Calculated properties

At the r2SCAN+U+rVV10 level, Ba2FeO3Br (P4/nmm) shows a net moment of 0.00 μB per atom.

According to r2SCAN+rVV10, Nb3Tc2 (P4/mmm) has a net moment of 0.00 μB per atom.

At the r2SCAN level, tetragonal MgBeS$_{2}$ (I-42d) shows a net moment of 0.00 μB per atom.

In experiments on Fe3Al (Fm-3m), the saturation moment per atom is 1.3 μB. According to r2SCAN, D03-ordered triiron aluminide has a net moment of 1.85 μB per atom.

According to r2SCAN+rVV10, trigonal SiH (P-3m1) has a net moment of 0.00 μB per atom.

At the r2SCAN+U level, monoclinic Na$_{2}$Ni$_{3}$(PO$_{4}$)$_{2}$(OH)$_{2}$ (C2/m) shows a net moment of 0.00 μB per atom.

According to r2SCAN+rVV10, tetragonal K$_{6}$Co$_{2}$O$_{5}$ (P4$_{2}$/mnm) has a net moment of 0.00 μB per atom.

According to r2SCAN, TaFeB (P-62m) has a net moment of 0.11 μB per atom.

According to r2SCAN+rVV10, tetragonal InSiS$_{3}$ (I4/m) has a net moment of 0.00 μB per atom.

At the revTPSS level, orthorhombic MoPt (Pmma) shows a net moment of 0.00 μB per atom.

At the r2SCAN level, La6OsO12 (R-3) (remark: the magnetic order is undecided) shows a net moment of 0.11 μB per atom.

At the r2SCAN level, hexagonal Y$_{3}$CuSiS$_{7}$ (P6$_{3}$) shows a net moment of 0.00 μB per atom.

At the r2SCAN level, tetragonal CaScMn$_{4}$Si$_{4}$ (P4/mmm) shows a net moment of 0.00 μB per atom.

At the r2SCAN level, orthorhombic Sc$_{4}$Te$_{3}$Se (Cmmm) shows a net moment of 0.00 μB per atom.

According to r2SCAN, triclinic Ca$_{3}$Mn$_{3}$N$_{5}$ (P-1) has a net moment of 0.00 μB per atom.

According to r2SCAN, antiperovskite Mg$_{3}$SbN has a net moment of 0.00 μB per atom.